Simulation summary

With optB88-vdW, we obtain for orthorhombic AgInSe2(100) (thickness t = 7.3 Å) an IP of 5.86 eV.
With r2SCAN+D3(BJ), we obtain for delafossite AlCuO2(11-20) [R-3m] (thickness t = 5.7 Å) an IP of 4.69 eV.
Calculations on a nanosheet of MoReS4 [Cm] (2 ML) with r2SCAN+rVV10+SOC (remark: doubtful) yield an IP of 4.90 eV.
With LDA, we obtain for Al3GaInSb5(11-20) [R3m] (thickness t = 4.4 Å) an IP of 5.09 eV.
With HSE, we obtain for the (11-20) surface of ZnSe [R3m] (4.0 Å film) an IP of 6.61 eV. Measurements on ZnSe (F-43m) find an ionisation energy of 6.82 eV (vacuum-cleaved surface).
Calculations on a nanosheet of FLiO3S [C2/m] (2 ML) with rVV10 yield an IP of 8.32 eV.
With r²SCAN, we obtain for the (010) surface of YScO4 [Cm] (8.9 Å film) an IP of 4.37 eV.
With HSE, we obtain for the (001) surface of Ba2NiN2 [I4/mmm] (12.6 Å film) an IP of 2.18 eV.